Calculated properties

When a T-phase (P42/nmc) HfO2 (101) film with 5 layers of metal ions and vacuum on both sides (indices w.r.t. 3.6×3.6×5.2 Å cell, 2×1 in-plane repeat, clean) is calculated with r²SCAN+rVV10 (remark: not checked against measurements), the surface stress component parallel to the 14.26 Å lattice vector (positive = tensile) is 6.09 N/m, the surface stress ⊥ 14.26 Å cell edge (+ tensile, − compressive) is 5.32 N/m and the absolute in-plane shear surface stress parallel to the 14.26 Å cell edge is 0.01 N/m.